Calculated properties

r²SCAN predicts that IrSrN (space group P4_2/mmc) has a formation energy of -0.7 eV/atom.

r2SCAN+rVV10 gives SnP2H8Br6 (space group Fm-3m) a formation energy of -0.4 eV/atom.

r2SCAN+U gives Mn2O(PO4) (space group Pnnm) a formation energy of -2.3 eV/atom.

r²SCAN gives Ga3Zn5Sr2 (space group P-4m2) a formation energy of -0.4 eV/atom.

r²SCAN predicts that Ni2SbTe (space group P-6m2) has a formation energy of -0.2 eV/atom.

r²SCAN gives Sn2PrBaS6 (space group Pmc2_1) a formation energy of -1.4 eV/atom.

r²SCAN gives Zn2Ir2Co2TiZr (space group P-4m2) a formation energy of -0.5 eV/atom.

r²SCAN predicts that Y2Co3Ru3B4 (space group P2/m) has a formation energy of -0.5 eV/atom.

r²SCAN gives TiNiP2 (space group P4/nmm) a formation energy of -0.8 eV/atom.

r²SCAN predicts that Sc2AuAlC (space group P4/mmm) has a formation energy of -0.7 eV/atom.

r2SCAN+rVV10 gives C10H4BrFO3 (space group P2_12_12_1) a formation energy of -0.3 eV/atom.

r2SCAN+rVV10 gives LaYAs2 (space group R-3m) a formation energy of -1.8 eV/atom.

r²SCAN gives ZrH2Te (space group R3m) a formation energy of -0.7 eV/atom.

r2SCAN+rVV10 gives Cs2CaGeCl6 (space group Fm-3m) a formation energy of -2.1 eV/atom.

r²SCAN predicts that Pd3Ta2S8 (space group Pbam) has a formation energy of -0.8 eV/atom.

r²SCAN gives Ir3La6Sb (space group P2_1/m) a formation energy of -0.9 eV/atom.

r²SCAN predicts that PuPtK2O6 (space group Fm-3m) has a formation energy of -1.9 eV/atom.

r²SCAN predicts that Tl3Nd (space group Pm-3m) has a formation energy of -0.4 eV/atom. In experiments on it, the formation enthalpy is -39.82 kcal/mol (AuCu3 type, 298 K, DTA).

r²SCAN gives Pd4SbAs (space group Cmc2_1) a formation energy of -0.4 eV/atom.

r2SCAN+rVV10 gives Nb2PtSe6 (space group C2/m) a formation energy of -0.7 eV/atom.

r²SCAN gives Zn2Rh4MgGe (space group P4/mmm) a formation energy of -0.6 eV/atom.

r²SCAN gives Fe4TaHf5 (space group P4/mmm) a formation energy of -0.1 eV/atom.

r2SCAN+U gives Fe6Ba2O11 (space group Pnnm) a formation energy of -2.0 eV/atom.

r²SCAN predicts that Au6ZrHf2 (space group C2/m) has a formation energy of -0.6 eV/atom.

r²SCAN predicts that AcSbO2Se (space group Cmcm) has a formation energy of -2.3 eV/atom.

r²SCAN predicts that Zn16AgSc2 (space group R3m) has a formation energy of -0.2 eV/atom.

r²SCAN predicts that Na2Cr2O7 (space group P-1) has a formation energy of -2.0 eV/atom.

r²SCAN predicts that CoFeSc6 (space group I4/mmm) has a formation energy of 0.0 eV/atom.

r²SCAN predicts that Al3HoPb2O8 (space group Pn-3m) has a formation energy of -2.8 eV/atom.

r²SCAN predicts that K3NpO4(OH)2·2H2O (space group P2_1/c) has a formation energy of -1.8 eV/atom.

r2SCAN+U gives NiGa2O4 (space group R3m) a formation energy of -1.9 eV/atom.

r²SCAN gives Ga3ZnSc3Ge2 (space group P-62m) a formation energy of -0.6 eV/atom.